FePd6Cu5 (Cmmm); r2SCAN + SOC; magnetic anisotropy energy density: 0.088 MJ/m³; magnetocrystalline anisotropy (MCA): 0.088 meV per magnetic atom; anisotropy field: 0.69 T; hardness parameter κ: 1.04; theoretical limit of the magnetic energy product (BH)_max: 21 kJ/m³
CaCo2AsP (I4mm); r2SCAN + SOC; magnetic anisotropy energy density: -0.30 MJ/m³; magnetocrystalline anisotropy (MCA): -0.070 meV per magnetic atom